Calculated properties

Compound	Space group	Theory	Result	experiment
magnesium titanate	Cmcm, orthorhombic	SevenNet-0 (machine-learned potential)	heat of formation -2.88 eV per atom	MgTiO3 (R-3): formation enthalpy = -1573.6 kJ/mol
Sc3Au3S3Te2Se	Cm, monoclinic	HSE06 hybrid DFT	conduction-band effective mass 0.50 m_0	-
Al2Cu3Y	Cmmm, orthorhombic	r2SCAN meta-GGA	atomic volume 15.7 A^3/atom	-
In3AgAs2S2	P-4m2, tetragonal	PET-MAD-S 1.6 (machine-learned potential)	wavenumber of the lowest-lying optical phonon at the Brillouin zone centre (negative if imaginary) 29.38 cm^-1	-